Calculations on PdNSe2F6 (Cmmm) with vdW-DF-C09 (remark: doubtful: it includes the strain energy of another functional's geometry) yield a formation energy of -0.95 eV/atom.
With DFT-PBEsol, we obtain for ordered Hf1.5Zr0.5InC (P-3m1, #164) (P-3m1 order with 17% unlike pairs) a formation energy of -0.79 eV/atom.
Calculations on La3CuSnSe7 (P63, #173) with DFT-r2SCAN yield a formation energy of -1.65 eV/atom.
With DFT-HSE06, we obtain for Co2AlGa2 (P-3m1, #164) a formation energy of -0.08 eV/atom.